optB86b-vdW predicts that GeSe in C2/m has an energy of formation of -0.24 eV/atom. Experiment gives GeSe (Pnma) a formation enthalpy of -50.3 kJ/mol, or -0.26066 eV/atom (298.15 K).